Within MS0, NaGaPbO$_{4}$ in I$\bar{4}$ is found to have a conduction-band effective mass of 0.45 m0.
Within r2SCAN, monoclinic LaO8ScTa2 in C2 is found to have a conduction-band effective mass of 1.48 m0.